| formula | symmetry | system | functional | remark | result |
|---|---|---|---|---|---|
| alpha-tetrafluoromethane | C2/c, monoclinic | (001) biaxial strain, ε = +1.5% | G0W0+BSE | - | binding energy of the lowest direct exciton 3.633 eV; energy of the lowest bright exciton 12.01 eV; refractive index at 589 nm with excitons 1.292 |
| Ta2Mo3 | C2/m | - | DFT (PBEsol) | - | density of states within about 0.2 eV of the Fermi level 0.544 states/eV per atom |
| Rb2WBr6 | Fm-3m | on the lattice of Rb2UBr6 | HSE06+SOC | - | computed band gap 0.00 eV |
| Ga5InP4Sb2 | P3m1 | - | PET-OMAD-S (machine-learned potential) | - | formation energy -0.22 eV/atom |
| AlCu₅Ni₂ | C2/m, monoclinic | - | DFT (PBEsol) | - | volume 11.3 Å³/atom |
| LuAgTeSe | P2/m | - | SCAN+rVV10 | doubtful | mean electron effective mass 0.31 m_e |
| Ag₂Cu₂Ni₃ | C2/m, monoclinic | - | r2SCAN meta-GGA | doubtful | volume 12.7 Å³/atom |
| In2Ga4Te3S3 | Cm | - | N12 | doubtful: it includes the strain energy of another functional's geometry | formation energy -0.38 eV/atom |
| Al₃W | I4/mmm, tetragonal | - | PET-OMat-S (machine-learned potential) | - | lowest optical phonon at the zone centre (negative if imaginary) 180.0 cm⁻¹ |
| C₆H₉N₅Pd | P-1, triclinic | under an applied pressure of 4 GPa | r2SCAN+D3(BJ) | - | computed band gap 3.09 eV |
| Hf2MnFe3 | R-3m | - | PET-OMat-S (machine-learned potential) | - | shear modulus (Hill average) 62.81 GPa; Young's modulus (Hill average) 161.9 GPa; elastic constant C11 239.2 GPa; elastic constant C12 105.8 GPa; elastic constant C13 73.54 GPa; elastic constant C33 184.3 GPa |
| PtSe₃Sn | C2/m, monoclinic | - | vdW-DF | - | computed band gap 0.80 eV |
| GaHf₄V₃ | Pmmm, orthorhombic | - | rVV10 | doubtful; without LO-TO splitting | highest zone-center phonon frequency 215 cm-1 |
| GaIn₂N₅Sc₂ | R3m, rhombohedral | - | PET-OMAD-S (machine-learned potential) | - | formation energy -0.78 eV/atom |
| FeV₃ | Pm-3n, cubic | - | DFT (PBEsol) | - | formation energy -0.21 eV/atom |
| MnFe3PtNi | Pmm2 | at 5 GPa | r2SCAN meta-GGA | - | density of states within about 0.2 eV of the Fermi level 0.440 states/eV per atom; spin polarisation near the Fermi level -35.61 %; largest spin moment on one atom 3.575 μB |
| LaO₆OsSb | P312, trigonal | - | DFT (PBEsol) | - | lowest optical phonon at the zone centre (negative if imaginary) 111.6 cm⁻¹ |
| InCuFe2Se4 | I-42m | - | r2SCAN meta-GGA | - | density of states within about 0.2 eV of the Fermi level 0.170 states/eV per atom; largest spin moment on one atom 3.199 μB |
| LaAg3Sb2 | P-3m1 | - | HSE06 hybrid DFT | - | computed band gap 0.00 eV |
| Al₆AsP₃Sb₂ | P3m1, trigonal | - | DFT (PBEsol) | - | volume 23.6 Å³/atom |
| Pb₄S₃Se₂Sn | I4/mmm, tetragonal | -1% [110] uniaxial strain | HSE06 hybrid DFT | - | volume 27.1 Å³/atom |
| Hf₃SSe₃Te₂ | P3m1, trigonal | - | r2SCAN-L | - | density of states within about 0.2 eV of the Fermi level 0.159 states/eV per atom |
| AlAu₂ | C2/c, monoclinic | - | r2SCAN meta-GGA | - | density of states within about 0.2 eV of the Fermi level 0.241 states/eV per atom |
| LiNi₅ | P-62m, hexagonal | - | r2SCAN meta-GGA | - | net magnetic moment 0.53 μB/atom |
| Ba₄Fe | Pm-3m, cubic | - | r2SCAN meta-GGA | - | elastic constant C44 7.38 GPa; largest spin moment on one atom 2.921 μB; Poisson's ratio (Hill average) 0.244; longitudinal speed of sound in a polycrystal 2.429 km/s; transverse speed of sound in a polycrystal 1.413 km/s; elastic Debye temperature 122.2 K |
| Pb₂S₄SnZn | R-3m, rhombohedral | - | HSE06 hybrid DFT | - | density 6.476 g/cm³; mean distance to the nearest neighbour 2.814 Å; lattice constant a 4.021 Å; lattice constant c 39.93 Å; mean distance from the Zn site to its 6 nearest neighbours 2.662 Å |
| CoMgSc₂ | P4/mmm, tetragonal | - | r2SCAN meta-GGA | - | formation energy -0.25 eV/atom |
| AgSc₅Se₈ | I-4, tetragonal | - | DFT (PBEsol) | - | formation energy -1.47 eV/atom |
| Cu₃Rh₂ | R-3m, rhombohedral | - | r2SCAN meta-GGA | - | bulk modulus 202 GPa |
| Ag₂BiPd₃ | Cmmm, orthorhombic | - | r2SCAN meta-GGA | - | volume 17.4 Å³/atom |
| Br₂Cl₄KMgSb | C2, monoclinic | - | r2SCAN+rVV10 | - | volume 30.0 Å³/atom |
| In₃P₂Sb | I4/mmm, tetragonal | under an applied pressure of 2 GPa | r2SCAN meta-GGA | - | change in volume -2.663 % |